Calculated properties

| compound | system | method | remark | result |
|---|---|---|---|---|
| reaction AlH2(Cp)* → AlH2* + (Cp)* on Al-terminated γ-TiAl(110) | - | RPBE//rev-vdW-DF2 | a bond is so stretched that an adsorbate may be little more than its pieces | activation barrier from the adsorbed reactant 0.70 eV |
| surface decomposition of CH₃NH* to CH₃N* + H* on the Si termination of tetragonal-phase MoSi₂(112) | - | rev-vdW-DF2 | - | N-H distance in the transition state (breaking bond) 1.57 Å; magnitude of the transition state's imaginary frequency (rigid slab) 1124 cm-1; net Bader charge on the adsorbate in the transition state -1.23 e; zero-point correction to the forward barrier -0.18 eV |
| amorphous SiO2 with 4.1 OH per nm² | tetrakis(dimethylamido)zirconium adsorbed on a full inhibitor layer of bis(dimethylamino)dimethylsilane (bound by SiMe2(NMe2)2 + H* → SiC4H12N* + C2H7N; 2.1 per nm²), less one molecule per cell,, 1.45 nm² cell | rev-vdW-DF2//r²SCAN+rVV10 | not checked against measurements; one patch of a glass that a learned potential made; the reference layer relaxed to a lower form; the slab has a lower form | molecular adsorption energy (negative if bound) -0.69 eV |
| Cr(CO)6 adsorbed on Ir(111), with a quarter layer of O in fcc hollows (2×2) | coverage 0.98 per nm², reacted: split into CrC4O4 (on Ir), CO2 (with O from the surface, unbound) and CO (on Ir), 2 Cr-C bonds opened | vdW-DF2 | not checked against measurements; other products may be lower | reactive adsorption energy from the gas (negative if exothermic) -1.92 eV |
| [InCl(OH)(H₂O)₄]⁺ dissolved in water | oct., spin mult. 1 | ωB97M-V/SMD//B3LYP-D4 with 12 explicit outer waters | - | total intrinsic atomic orbital charge on the outer waters 0.37 e |
| amorphous In-Ga-Zn oxide (In:Ga:Zn = 2:3:1) | O atom (bonded to 2 Ga and 1 Zn at 1.89 to 1.97 Å), defect-free, quenched sample 2 | HSE06 on r²SCAN geometries | such values missed their lab check; a learned potential made the glass; the sign means little, as η is near 1 | quadrupole coupling C_Q of ¹⁷O -4.69 MHz |
| the aqueous equilibrium [Si(OH)4] + H4SiO4 ⇌ [Si(H3SiO4)(OH)3] + H2O | ligand, in any protonation state: silicate | PBE0-D3(BJ)/SMD//B3LYP-D4 with 12 explicit outer waters | not checked against measurements, and ωB97M-V/SMD's mean absolute error on binding constants is 1.8 log units; a structure keeps a stray imaginary mode | log10 of the equilibrium constant at 25 °C 0.8 |
| isolated Ne⁰–La⁰ atom pair | most stable electronic state found within the spin-unrestricted approach | scalar-relativistic r²SCAN | - | expectation value of S² (0.5 Å apart) 3.76; expectation value of S² (0.6 Å apart) 3.76; expectation value of S² (0.7 Å apart) 0.76; expectation value of S² (0.8 Å apart) 1.11; expectation value of S² (0.9 Å apart) 1.34; expectation value of S² (1 Å apart) 1.43 |
| SiMe3(NHSiMe3) adsorbed on AlN(0001), with NH2 on three in four of the top Al atoms and NH3 on the rest | molecularly adsorbed at 1.00 per nm² | r²SCAN+rVV10 | the slab has an unscreened polarization field | deformation energy of the surface 0.01 eV; deformation energy of the adsorbate 0.05 eV; interaction energy of the deformed adsorbate and surface -0.65 eV; nonlocal dispersion term of the adsorption energy -0.46 eV |
| single Bi adatom on monolayer h-BN | non-reacted adsorption configuration | HSE06+D3(BJ)//r²SCAN+rVV10 | the same calculation in r2SCAN+rVV10 missed its lab check | binding energy against the free atom (positive if bound) 0.27 eV |
| beta-Si₃N₄ | magnesium replacing silicon, N↑ − N↓ equivalent to 1 μB at q = -1 and 0 μB at q = -2 | r2SCAN meta-GGA | from an extrapolated curve; such values missed their lab check | relaxation energy (charge -1, from the geometry of charge -2) 0.57 eV; Huang Rhys factor (charge -1, from the geometry of charge -2) 7.7 |
| polar o-Hf₀.₅Zr₀.₅O₂ co-doped on the cation sublattice with Ga (6.25%) and Ta (6.25%) | fully relaxed, one Hf₁₄Zr₁₄Ga₂Ta₂O₆₄ special quasirandom structure (SQS), single-domain, x_1 along the long axis and x_3 along P, with P referenced to fluorite | DFT (PBEsol) | not checked against measurements | elastic constant C44 79 GPa; elastic constant C55 78 GPa; elastic constant C66 113 GPa |
| amorphous Al₂O₃ surface with OH at an areal density of 7.2 nm⁻² | C atom (bonded to 2 H, N and C; one of 2 alike) of intact adsorbed SiH3(NEt2), coverage = 0.90/nm2 | r²SCAN ΔSCF on r²SCAN+rVV10 geometries | not checked against measurements; one small patch, and a learned potential made the glass; the surface is metastable, as it has a lower form | core-level C 1s binding-energy shift (relative to C bonded to 2 H, N and C in gaseous SiH3(NEt2)) -0.23 eV; initial-state part of the C 1s shift (relative to C bonded to 2 H, N and C in gaseous SiH3(NEt2)) 0.76 eV; final-state (screening) part of the C 1s shift (relative to C bonded to 2 H, N and C in gaseous SiH3(NEt2)) -0.99 eV |
| a free-standing (101) film of 8 cation layers cut from polar orthorhombic (Pca21) ZrO2 | polar axis c, 1×2 cell, with 1 × (F⁻ added on the positive face and O replaced by F on the negative face) per 74 Å² cell | r²SCAN+rVV10 | not checked against measurements | mean cation Bader charge in cation layer 7 (counted from the polarization's positive face) 2.68 e; mean cation Bader charge in cation layer 8 (counted from the polarization's positive face) 2.62 e |
| acid hydrolysis of the Si–N bond in the silicon nitride cluster model SiF₃-NH₂ by H₃O⁺ in aqueous solution | 3 additional explicit water molecules, 1 M etchant, associative mechanism | DLPNO-CCSD(T)/CBS//B3LYP-D4 plus ωB97M-V/SMD solvation | this method missed its lab check; probably too high, as the hydronium must stay beside the bond | Gibbs energy of the reactant complex relative to the separated reactants (25 °C) 40.3 kJ/mol; Gibbs energy of the first transition state relative to the separated reactants (Si-O forms and H transfer, 25 °C) 61.8 kJ/mol; Gibbs energy of the first intermediate relative to the separated reactants (adduct, 25 °C) 43.8 kJ/mol; Gibbs energy of the second intermediate relative to the separated reactants (adduct, 25 °C) -12.7 kJ/mol; Gibbs energy of the third intermediate relative to the separated reactants (adduct, 25 °C) -23.5 kJ/mol; Gibbs energy of the fourth transition state relative to the separated reactants (Si-N breaks and 3 H transfers, 25 °C) 22.5 kJ/mol |
| a single W adatom on Mo(110) with Si in a quarter of its top layer | - | RPBE | not checked against measurements; the added element's arrangement is assumed | hopping diffusion barrier in the easiest direction 0.974 eV; barrier for exchange with a surface atom 0.676 eV |